Computed values

r2SCAN gives Zn occupying Si sites at a symmetric tilt boundary in C11b MoSi2 (boundary plane (112), tilt axis [1-10]) (areal solute density 4.89 atoms/nm²) a shortest Zn–Si interatomic distance of 2.25 Å, a shortest Zn–Mo interatomic distance of 2.54 Å, a zinc solute charge by Bader partitioning of -0.03 e and a dilation normal to the GB plane relative to the clean GB of 0.05 Å.